First-principles data

cubic RuIr₃ (Pm3̄m, No. 221); DFT-PBE; formation energy -0.04 eV/atom